{"compound": "PbSiSn3", "space_group": "No. 160", "system": "keeping the Sn3GeSi lattice", "method": "LDA", "DOS near E_F (about ±0.2 eV) [states/eV per atom]": 0.115}
{"compound": "Rh3YZr2", "space_group": "No. 123", "method": "r²SCAN", "remark": "doubtful", "DOS near E_F (about ±0.2 eV) [states/eV per atom]": 0.848}
{"compound": "Cu3Au-type Ni3Pt", "system": "under biaxial strain of +2% in the (110) plane", "method": "MGGAC", "DOS near E_F (about ±0.2 eV) [states/eV per atom]": 1.153, "mean magnitude of the group velocity on the Fermi surface [10⁵ m/s]": 2.825, "electron spin polarization in an energy window around E_F [%]": -73.75, "largest local magnetic moment (spin contribution) [Bohr magnetons]": 0.904}
{"compound": "CaInNi2Zn2", "space_group": "No. 164", "system": "keeping the CaNi2AgZn2 lattice", "method": "r²SCAN", "DOS near E_F (about ±0.2 eV) [states/eV per atom]": 0.377}
{"compound": "PbV2", "space_group": "No. 139", "system": "keeping the Ta2Pb lattice", "method": "LDA+SOC", "DOS near E_F (about ±0.2 eV) [states/eV per atom]": 0.915, "mean magnitude of the group velocity on the Fermi surface [10⁵ m/s]": 2.486}
{"compound": "AlHf2O", "space_group": "No. 194", "method": "r²SCAN", "DOS near E_F (about ±0.2 eV) [states/eV per atom]": 0.459}
{"compound": "Al5Cu3", "space_group": "No. 42", "method": "HISS", "DOS near E_F (about ±0.2 eV) [states/eV per atom]": 0.234}
{"compound": "L12 Fe3Ga", "method": "r2SCAN+rVV10", "DOS near E_F (about ±0.2 eV) [states/eV per atom]": 0.385, "mean magnitude of the group velocity on the Fermi surface [10⁵ m/s]": 3.595, "electron spin polarization in an energy window around E_F [%]": -46.50, "largest local magnetic moment (spin contribution) [Bohr magnetons]": 2.542, "experimental value": "Fe3Ga (Fm-3m): ordered moment = 1.5 μB (for Fe, 298 K, site A)"}